crystal & symmetry & system & theory & mean outward shift of the defect site's first shell of neighbours [Å] & largest shift of a host atom [Å] \\
\hline
Ta$_{3}$Nb$_{3}$AsP$_{5}$ & Cm, no. 8 & neutral phosphorus on the tantalum site (site 1 of 3), 36 atoms per supercell & r2SCAN & 0.006 & 0.070 \\
Hf2SnGeO8 & C2/m & neutral O vacancy (next to 1 Ge and 2 Hf), 36-atom cell & r2SCAN & -0.107 & 0.632 \\